DFT results

r²SCAN run on ZnZr6C4 (Cmcm, orthorhombic) finished: reflectance (450 nm) = 42 %, reflectance (550 nm) = 41 %, reflectance (633 nm) = 42 %, reflectance (650 nm) = 43 %
r²SCAN run on In2YSr (P4/mmm, tetragonal) finished: reflectance (450 nm) = 67 %, reflectance (550 nm) = 62 %, reflectance (633 nm) = 60 %, reflectance (650 nm) = 59 %
r²SCAN run on HoB12 (Fm-3m) finished: reflectance (450 nm) = 37 %, reflectance (550 nm) = 33 %, reflectance (633 nm) = 28 %, reflectance (650 nm) = 26 %
r²SCAN run on IrCr2C (P63/mmc, hexagonal) finished: reflectance (450 nm) = 66 %, reflectance (550 nm) = 66 %, reflectance (633 nm) = 64 %, reflectance (650 nm) = 64 %
r²SCAN run on Ir5Hf3B2 (P4/mbm, tetragonal) finished: reflectance (450 nm) = 50 %, reflectance (550 nm) = 45 %, reflectance (633 nm) = 50 %, reflectance (650 nm) = 52 %
r²SCAN run on Ga7NiCa2 (P-4m2, tetragonal) finished: reflectance (450 nm) = 58 %, reflectance (550 nm) = 61 %, reflectance (633 nm) = 58 %, reflectance (650 nm) = 58 %
r²SCAN run on SnIn2Au4 (R-3m, rhombohedral) finished: reflectance (450 nm) = 79 %, reflectance (550 nm) = 83 %, reflectance (633 nm) = 85 %, reflectance (650 nm) = 85 %
r²SCAN run on Ca3NTe (Pm-3m, cubic) finished: reflectance (450 nm) = 20 %, reflectance (550 nm) = 9 %, reflectance (633 nm) = 8 %, reflectance (650 nm) = 12 %
r²SCAN run on AuRuCa2N (P4/mmm, tetragonal) finished: reflectance (450 nm) = 53 %, reflectance (550 nm) = 59 %, reflectance (633 nm) = 61 %, reflectance (650 nm) = 62 %
r²SCAN run on PtFe3 (Pmmm, orthorhombic) finished: reflectance (450 nm) = 56 %, reflectance (550 nm) = 58 %, reflectance (633 nm) = 58 %, reflectance (650 nm) = 59 %
r2SCAN+rVV10 run on Ni5AsSe2 (I4/mmm, tetragonal) finished: reflectance (450 nm) = 45 %, reflectance (550 nm) = 62 %, reflectance (633 nm) = 64 %, reflectance (650 nm) = 64 %
r²SCAN run on Zn2IrRh (Fm-3m, cubic) finished: reflectance (450 nm) = 50 %, reflectance (550 nm) = 45 %, reflectance (633 nm) = 45 %, reflectance (650 nm) = 48 %
r²SCAN run on YMgNiZn (F-43m) finished: reflectance (450 nm) = 33 %, reflectance (550 nm) = 49 %, reflectance (633 nm) = 61 %, reflectance (650 nm) = 61 %
r2SCAN+rVV10 run on La4As2Cl3 (P-3m1) finished: reflectance (450 nm) = 20 %, reflectance (550 nm) = 14 %, reflectance (633 nm) = 7 %, reflectance (650 nm) = 8 %
r²SCAN run on Al2GaFe5 (I4/mmm, tetragonal) finished: reflectance (450 nm) = 48 %, reflectance (550 nm) = 51 %, reflectance (633 nm) = 51 %, reflectance (650 nm) = 53 %
r²SCAN run on Mg2Rh2Zn3 (C2/m) finished: reflectance (450 nm) = 41 %, reflectance (550 nm) = 56 %, reflectance (633 nm) = 58 %, reflectance (650 nm) = 58 %
r²SCAN run on AuRhMg (Cm, monoclinic) finished: reflectance (450 nm) = 53 %, reflectance (550 nm) = 53 %, reflectance (633 nm) = 56 %, reflectance (650 nm) = 56 %
r²SCAN run on Sn2Ag3Mg (Cmcm, orthorhombic) finished: reflectance (450 nm) = 72 %, reflectance (550 nm) = 75 %, reflectance (633 nm) = 76 %, reflectance (650 nm) = 76 %
r²SCAN run on Au2Ag3La4 (P-3m1, trigonal) finished: reflectance (450 nm) = 50 %, reflectance (550 nm) = 57 %, reflectance (633 nm) = 66 %, reflectance (650 nm) = 65 %
r²SCAN run on Al3Cu2MnTi3 (P-62m, hexagonal) finished: reflectance (450 nm) = 51 %, reflectance (550 nm) = 57 %, reflectance (633 nm) = 62 %, reflectance (650 nm) = 62 %
r²SCAN run on beta-Al3Y finished: reflectance (450 nm) = 64 %, reflectance (550 nm) = 59 %, reflectance (633 nm) = 58 %, reflectance (650 nm) = 58 %
r²SCAN run on Zn3PtLa4 (P4/mmm, tetragonal) finished: reflectance (450 nm) = 58 %, reflectance (550 nm) = 60 %, reflectance (633 nm) = 59 %, reflectance (650 nm) = 59 %
r2SCAN+rVV10 run on ZnPdBaSb2 (P4/nmm, tetragonal) finished: reflectance (450 nm) = 46 %, reflectance (550 nm) = 38 %, reflectance (633 nm) = 42 %, reflectance (650 nm) = 44 %
r²SCAN run on SnAu4Ba (Cmcm, orthorhombic) finished: reflectance (450 nm) = 49 %, reflectance (550 nm) = 58 %, reflectance (633 nm) = 63 %, reflectance (650 nm) = 63 %
r²SCAN run on Zn3AuPd4La2 (P-4m2, tetragonal) finished: reflectance (450 nm) = 48 %, reflectance (550 nm) = 47 %, reflectance (633 nm) = 60 %, reflectance (650 nm) = 62 %
r²SCAN run on AgCu7 (Cmmm, orthorhombic) finished: reflectance (450 nm) = 57 %, reflectance (550 nm) = 67 %, reflectance (633 nm) = 73 %, reflectance (650 nm) = 75 %
r²SCAN run on Ga3Ag3Y (P21/m, monoclinic) finished: reflectance (450 nm) = 64 %, reflectance (550 nm) = 65 %, reflectance (633 nm) = 64 %, reflectance (650 nm) = 63 %
r²SCAN run on NiMoTiHf (F-43m, cubic) finished: reflectance (450 nm) = 51 %, reflectance (550 nm) = 54 %, reflectance (633 nm) = 60 %, reflectance (650 nm) = 60 %
r²SCAN run on Cu2Fe (I4/mmm, tetragonal) finished: reflectance (450 nm) = 46 %, reflectance (550 nm) = 52 %, reflectance (633 nm) = 55 %, reflectance (650 nm) = 57 %
r²SCAN run on Tc2N (P63/mmc) finished: reflectance (450 nm) = 60 %, reflectance (550 nm) = 56 %, reflectance (633 nm) = 55 %, reflectance (650 nm) = 55 %
r²SCAN run on SnNi6Hf (P4/mmm, tetragonal) finished: reflectance (450 nm) = 47 %, reflectance (550 nm) = 62 %, reflectance (633 nm) = 69 %, reflectance (650 nm) = 69 %
r²SCAN run on Zn23Y6C (Fm-3m, cubic) finished: reflectance (450 nm) = 61 %, reflectance (550 nm) = 55 %, reflectance (633 nm) = 58 %, reflectance (650 nm) = 58 %